Simulation summary

r²SCAN+rVV10 gives EtSH adsorbed on AlN(10-10), with one OH on each top Al and one H on each top N (1.08 intact molecules per nm²) (remark: the surface is metastable, as it has a lower form) a shortest hydrogen bond (S-H···O, from the adsorbate's H to the acceptor) of 2.02 Å and a largest change in S-H bond length on adsorption of 0.011 Å. r²SCAN+rVV10 gives SiMe2(NMe2)2 adsorbed on hydroxylated β-Ga2O3(010), with 5.8 terminal OH and 5.8 bridging OH per nm² (coverage 0.73 per nm², intact) a shortest hydrogen bond (O-H···N, from the surface's H to the acceptor) of 1.69 Å, a largest change in Si-N bond length on adsorption of 0.044 Å, a largest change in C-N bond length on adsorption of 0.015 Å and a largest change in Si-C bond length on adsorption of -0.012 Å.